reconstructed clean monoclinic HfO$_{2}$(001) after O → 2 Cl replacement at a density of 2.8 per nm², recoil ejection of HfCl2 from the surface, kick along the outward normal to the group HfCl2 as a whole with ligands that it shared with its neighbours, which has 3 Hf-O and 2 Cl-Hf bonds to the surface and whose Hf lies 2.27 Å below the highest atom, 1.06 nm² cell at 0 K, one trajectory after a recoil of 11.56 eV, the departing fragment being the kicked atoms with any ligands that hung on them, less any that have broken away by r2SCAN molecular dynamics (remark: may be off, as the trajectory didn't conserve energy well) => magnetic moment within the departing fragment's atomic spheres (at 245.04 fs) 0.00 μB, magnetic moment within the departing fragment's atomic spheres (at 317.03 fs) 0.00 μB
initially clean Mo(110) with 28.6 H atoms added per nm², recoil ejection of MoH2 from the surface, kick along the outward normal to the group MoH2 as a whole, which has 6 Mo-Mo and 5 Mo-H bonds to the surface and whose Mo lies 1.59 Å below the highest atom, 0.84 nm² cell at 0 K, one trajectory after a recoil of 6.639 eV, the departing fragment being the kicked atoms with any ligands that hung on them, less any that have broken away by r2SCAN molecular dynamics => magnetic moment within the departing fragment's atomic spheres (at 193.99 fs) 1.88 μB